Calculated properties

With r²SCAN+rVV10, we obtain for an O atom (in O3; bonded to 2 O) of reacted O3 (turned into ClO3 (with Cl from the slab, on Si)) on α-cristobalite SiO2(101) with 4.9 Cl per nm² (coverage 0.61 per nm²) (remark: other products may be lower) a shortest O–O bond length of 1.29 Å, a max. O-O bond distance of 1.53 Å and a height h above the top non-H atom of the adsorbate-free slab of 0.1 Å.